{"formula": "TiAg2", "sg": "P6/mmm", "case": "(10-11) surface, 4.5 Å film", "xc": "HISS", "density of states within about 0.2 eV of the Fermi energy [states/eV per atom]": 0.478}